DFT results

According to rev-vdW-DF2, a 3-atom Pt cluster on monolayer h-BN (unreacted with the surface) (remark: the same calculation in r2SCAN+rVV10 missed its lab check) has an energy of the heaped or upright form less the flat-lying form of -1.59 eV.
At the DFT (LDA) level, Mg-substituted polar orthorhombic ZrO2 with Mg on 3.12% of cation sites and 1.56% of the O sites vacant to compensate it (film orientation (001), biaxial strain -3%, one Zr31MgO63 SQS, switching path: uniform, via tetragonal) (remark: the same calculation in r2SCAN+rVV10 missed its lab check; real films switch at far lower fields) shows an intrinsic coercive field from the path's steepest slope (forward) of 11.3 MV/cm and an intrinsic coercive field from the path's steepest slope (backward) of 11.4 MV/cm.